DFT results

1. BeZnSe$_2$ (Pmc2$_1$, No. 26), (010) slab, 13.2 Å slab: TASK calculated band gap 3.86 eV
2. AgVF$_6$ (C2/m, No. 12), point defect H$_{i}^{×}$, supercell of 32 atoms: DFT (PBEsol) total spin magnetic moment of the cell 1 μ_B, largest local magnetic moment (spin contribution) 0.454 μ_B
3. Cs6RbKAu4P4 (Cm): MS-B86bl (remark: doubtful: it includes the strain energy of another functional's geometry) heat of formation -0.43 eV/atom
4. Sc$_5$In$_2$GaN$_8$ (Cm, No. 8): B3PW91 calculated largest E$_g$ near the Fermi energy 2.704 eV, calculated E$_{LUMO}$ − E$_{HOMO}$ 2.704 eV
5. Ca2W2N5 (C2/m), (001) surface, 11.4 Å film: DFT (PBEsol) density of states within about 0.2 eV of the Fermi energy 0.266 states/eV per atom
6. Sc4SnN2S (P-6m2), neutral N vacancy, 32-atom cell: hybrid DFT (HSE06) density of states within about 0.4 eV of the Fermi energy 0.341 states/eV per atom
7. CaF2 (P-62m), neutral F vacancy (4-fold site), 54-atom cell: DFT (r2SCAN) total spin magnetic moment of the cell 1 μ_B, largest local magnetic moment (spin contribution) 0.058 μ_B
8. Pd$_2$In$_3$ (P$\bar{3}$m1, No. 164), point defect Li$_{In}$ (6-fold site), substituted fraction x = 1/18: DFT (r2SCAN) ΔV/V (per-atom volumes) -0.744 %